1. dissociative electron capture by gaseous LuI3 to give LuI2 + I⁻: ωB97M-V//ωB97X-D3(BJ) (remark: not checked against measurements) Eth (thermochemical, 0 K) 0.80 eV
2. electron-impact ion-pair formation from gas-phase HfCl4(NH3) producing HfCl4⁻ and NH3⁺: ωB97M-V//ωB97X-D3(BJ) (remark: not checked against measurements) Eth (thermochemical, 0 K) 9.92 eV
3. the gas-phase ion-pair formation e⁻ + SbF2Cl → SbF2⁺ + Cl⁻ + e⁻: ωB97M-V//ωB97X-D3(BJ) (remark: not checked against measurements) Eth (thermochemical, 0 K) 8.67 eV
4. gas-phase electron-impact dissociative ionization SiH(SiH3)2 + e⁻ → SiH3⁺ + SiH3SiH + 2e⁻: PBE0-D3(BJ)//ωB97X-D3(BJ) (remark: not checked against measurements) Eth (thermochemical, 0 K) 10.96 eV